{"formula": "tungsten vanadium chromium nitride (W₃VCrN₅)", "sg": "R3m", "xc": "DFT-HSE06", "remark": "not the ground state", "mean density of states in a window of roughly ±0.2 eV centred on E_F [states/eV per atom]": 0.284, "spin polarization near E_F [%]": 11.95, "highest spin moment of any atom [μB]": 2.613}
{"formula": "Ti2Pd7", "sg": "C2/m", "case": "on the lattice of Ti2Ni7", "xc": "v2-sregTM", "mean density of states in a window of roughly ±0.2 eV centred on E_F [states/eV per atom]": 0.679}
{"formula": "gallium aluminum arsenide (Ga₂AlAs₃)", "sg": "Cmc2₁", "case": "Cmc21 site ordering, fraction of unlike pairs = 44%", "xc": "DFT-r2SCAN", "relative energy vs. the Cmc21 ordering with 33% heteroatomic pairs [meV per atom]": 0.591}
{"formula": "Nb₂NiLaO₇F", "sg": "P4/mmm", "xc": "MACE-MPA-0 (machine-learned potential)", "Hill-averaged shear modulus G_H [GPa]": 32.65, "polycrystalline Young's modulus (Hill) [GPa]": 89.78, "elastic stiffness coefficient c11 [GPa]": 208.3, "elastic stiffness coefficient c12 [GPa]": 13.89, "elastic stiffness coefficient c13 [GPa]": 110.5, "elastic stiffness coefficient c33 [GPa]": 264.4}
{"formula": "WC-type ZrTe", "case": "-1.5% uniaxial deformation along [1-100]", "xc": "v2-sregTM", "calculated VBM–CBM gap [eV]": 0.00}
{"formula": "WTiPt₂ intermetallic", "sg": "Cmmm", "xc": "SevenNet-l3i5 (machine-learned potential)", "Hill-averaged shear modulus G_H [GPa]": 80.30, "polycrystalline Young's modulus (Hill) [GPa]": 218.4, "ν_H": 0.360, "aggregate compressional wave velocity V_P [km s⁻¹]": 4.686, "transverse acoustic velocity v_T in polycrystalline form [km s⁻¹]": 2.191, "Θ_D (elastic) [K]": 294.9}
{"formula": "K4Na2PBi", "sg": "P-6m2", "xc": "DFT-r2SCAN", "volume [A^3/atom]": 34.8}
{"formula": "indium silver cobalt antimonide (In₃Ag₂Co₂Sb₃)", "sg": "P3m1", "case": "-3.6% uniaxial deformation along [1-100]", "xc": "PBEsol+DMFT", "largest screened d-shell local moment in the paramagnetic phase [μB]": 0.181, "maximum equal-time d-shell moment [μB]": 1.366, "quasiparticle mass enhancement": 1.231}
{"formula": "copper vanadium selenide (CuV₂Se₄)", "sg": "C2/m", "xc": "MACE-MPA-0 (machine-learned potential)", "remark": "without LO-TO splitting", "highest Γ-point phonon frequency [cm-1]": 242}
{"formula": "H₄MnO₂Cl₂", "sg": "C2/m", "case": "-1.5% uniaxial deformation along [001]", "xc": "DFT-r2SCAN", "remark": "not the ground state", "first-shell H bond distance (max.) [Å]": 0.976, "average lateral strain [%]": 0.445}
{"formula": "Co₂Ag₂Cu intermetallic", "sg": "I4mm", "xc": "HSE03", "mean density of states in a window of roughly ±0.2 eV centred on E_F [states/eV per atom]": 0.256, "spin polarization near E_F [%]": -16.20, "highest spin moment of any atom [μB]": 2.111}
{"formula": "TaPd₆Al intermetallic", "sg": "P4/mmm", "case": "-1% uniaxial deformation along [001]", "xc": "DFT-PBEsol", "volume [A^3/atom]": 14.6}
{"formula": "In₂NP", "sg": "P3m1", "case": "P3m1 site ordering, fraction of unlike pairs = 50%", "xc": "DFT (LDA)", "remark": "doubtful: it includes the strain energy of another functional's geometry", "relative energy vs. the P3m1 ordering with 25% heteroatomic pairs [meV per atom]": 17.65}
{"formula": "strontium calcium copper nitride (SrCaCuN)", "sg": "Cmcm", "xc": "SevenNet-l3i5 (machine-learned potential)", "formation enthalpy [eV/atom]": -0.45}
{"formula": "SrBa2YTe4", "sg": "P2/m", "xc": "r2SCAN+SOC", "calculated VBM–CBM gap [eV]": 0.00}
{"formula": "titanium vanadium sulfide (TiVS₂)", "sg": "P-31m", "xc": "DFT-r2SCAN", "volume [A^3/atom]": 14.1}
{"formula": "Ta₂Ag intermetallic", "sg": "Fmmm", "case": "fixed Ta₂Zn cell", "xc": "DFT-r2SCAN", "mean density of states in a window of roughly ±0.2 eV centred on E_F [states/eV per atom]": 0.631, "mean Fermi speed [10⁵ m/s]": 5.010, "Hill-averaged shear modulus G_H [GPa]": 67.94, "polycrystalline Young's modulus (Hill) [GPa]": 184.6, "ν_H": 0.358, "aggregate compressional wave velocity V_P [km s⁻¹]": 4.463}
{"formula": "magnesium cadmium scandium nitride (MgCdScN)", "sg": "R3m", "xc": "HISS", "calculated VBM–CBM gap [eV]": 0.00}
{"formula": "W4SeTe7", "sg": "Pm", "case": "+2.4% uniaxial strain along [100], other dimensions held", "xc": "rev-vdW-DF2", "m_h* (harmonic average over directions) [mₑ]": 1.299, "σ (uniaxial, tension positive) [GPa]": 3.078}
{"formula": "zirconium silicide (ZrSi)", "sg": "Cmmm", "case": "fixed TiSi cell", "xc": "DFT-r2SCAN", "mean nearest-neighbour distance [Å]": 2.630, "average distance from the Zr site to its 12 nearest neighbors [Å]": 2.740}
{"formula": "tungsten cobalt silicide (WCo₃Si₄)", "sg": "R3", "xc": "DFT-PBEsol", "formation enthalpy [eV/atom]": -0.45}
{"formula": "Nb₂VCr intermetallic", "sg": "P4/mmm", "xc": "DFT-r2SCAN", "calculated VBM–CBM gap [eV]": 0.00}
{"formula": "Y3Mn3Zn2N2", "sg": "R-3m", "xc": "DFT-HSE06", "mean density of states in a window of roughly ±0.4 eV centred on E_F [states/eV per atom]": 0.314, "spin polarization near E_F [%]": 20.53, "highest spin moment of any atom [μB]": 3.970}
{"formula": "PbSrPBr", "sg": "R3m", "case": "on the lattice of BaSrPBr", "xc": "DFT-r2SCAN", "Hill-averaged shear modulus G_H [GPa]": 11.07, "polycrystalline Young's modulus (Hill) [GPa]": 26.61, "elastic stiffness coefficient c11 [GPa]": 41.50, "elastic stiffness coefficient c12 [GPa]": 10.59, "elastic stiffness coefficient c13 [GPa]": 7.14}